Crystal & Case & Method & Remark & Result \\
\hline
dimerized Si(100) (2×1) fully covered by OH/H pairs, one per dimer, with the OH groups in line along one side of the row & surface Si atom (bonded to O and 2 Si, and to O of the adsorbate; 1.5 Å below the adsorbate-free surface's top heavy atom) beside reacted SO2 (inserted into a surface Si-Si bond), coverage 0.85 per nm² & PBEsol ΔSCF on r²SCAN+rVV10 geometries & its lab check passed, but had no case like this; the surface is metastable, as it has a lower form; other products may be lower & Si 2p3/2 BE (vs. E$_{vac}$ of the adsorbate-free surface, one-point calibration to experiment) 105.29 eV; ΔE$_B$(Si 2p3/2) relative to the substrate line 1.58 eV \\
bare monoclinic HfO2(-111) & Si atom (bonded to 3 Cl and Si) of intact adsorbed Si2Cl6, coverage 0.76 per nm² & PBEsol ΔSCF on r²SCAN+rVV10 geometries & its lab check passed, but had no case like this; at best metastable, as a reacted form is lower & Si 2p3/2 BE (vs. E$_{vac}$ of the adsorbate-free surface, one-point calibration to experiment) 107.47 eV \\
bare 4H-SiC(11-20) & surface Si atom (bonded to 3 C, and to N of the adsorbate; 0.1 Å below the adsorbate-free surface's top heavy atom) beside reacted SiMe3(NMe2) (split into C4H12NSi (on C and Si) and CH3 (on Si)), coverage 0.93 per nm² & r²SCAN ΔSCF on r²SCAN+rVV10 geometries & its lab check passed, but had no case like this; other products may be lower & Si 2p3/2 BE (vs. E$_{vac}$ of the adsorbate-free surface, one-point calibration to experiment) 105.65 eV; ΔE$_B$(Si 2p3/2) relative to the substrate line 0.12 eV; Si 2p3/2 initial-state shift vs. the substrate line -0.05 eV; final-state relaxation term in BE(Si 2p3/2) − BE(substrate Si 2p3/2) 0.17 eV \\
OH-terminated m-ZrO$_2$($\bar{1}$11) (4.5 bridging OH nm⁻²) & Si atom (bonded to 4 O, and to O of the surface) of intact adsorbed Si(OEt)4, coverage 0.75 per nm² & r²SCAN ΔSCF on r²SCAN+rVV10 geometries & its lab check passed, but had no case like this; a bond of the surface opens & Si 2p3/2 BE (vs. E$_{vac}$ of the adsorbate-free surface, one-point calibration to experiment) 107.65 eV \\